Simulation summary

compound	functional	shortest adatom–Pd bond length at the global-minimum site [angstrom]	z_ad − z_top(clean) at the lowest-energy site [angstrom]	net atomic charge from Bader analysis at the most stable site [e]	magnitude of the adatom's Hirshfeld magnetic moment (spin only) at the lowest-energy site [μ_B]
O/Pd(100) (single adatom)	DFT-PBEsol	2.12	0.90	-0.74	0.00